Simulation summary

| crystal | symmetry | case | method | remark | result |
|---|---|---|---|---|---|
| Pt5Pa | P-3m1, trigonal | spin-paired calculation | r2SCAN | - | energy of formation -0.74 eV per atom |
| NiCo7Si16 | Fm-3m, cubic | P_i center | r2SCAN | with one Co atom pushed out of its site, with the framework broken | binding energy of one added P atom -1.47 eV |
| FeGe8As7Te20 | Cm, monoclinic | spin-paired calculation | r2SCAN+rVV10 | - | energy of formation 0.01 eV per atom |
| RuBiSr2O6 | C2/m, monoclinic | - | r2SCAN+rVV10 | - | bulk modulus 140 GPa |
| manganese phosphorus triselenide | C2/m, monoclinic | (001)-oriented surface | r2SCAN+rVV10 | - | ionization potential 5.74 eV |
| VTaTi4 | C2/m, monoclinic | - | r2SCAN | - | bulk modulus 117 GPa |
| Ag3InP2O8 | C2/m, monoclinic | - | HSE06 | - | computed band gap 2.98 eV |
| Hf2B3 | R-3m, rhombohedral | - | r2SCAN+rVV10 | - | shear modulus 168 GPa; Young's modulus 402 GPa |
| SrCu2GeS4 | P3221 | - | HSE06 | - | computed least direct gap 2.45 eV |
| CoBi15Y16O48 | P1, triclinic | - | r2SCAN | - | bulk modulus 50 GPa |
| Th2Al | I4/mcm | (332) surface | r2SCAN+rVV10 | - | surface energy 1.46 J/m² |
| AlIn10CdHf4 | P4mm, tetragonal | - | r2SCAN+rVV10 | - | energy of formation -0.18 eV per atom |
| KSbTeO6 | P-6c2, hexagonal | (0001)-oriented surface | r2SCAN+rVV10 | - | ionization potential 5.86 eV |
| CaSrNaSi4O10F | P-1, triclinic | (110)-oriented surface | r2SCAN | - | ionization potential 5.18 eV |
| ScZrSb | I4/mmm | - | r2SCAN | - | energy of formation -0.83 eV per atom |
| alpha-ThSi2-type LaGe2 | I41/amd | (105) surface | RPBE | - | adsorption energy of N by RPBE -0.23 eV |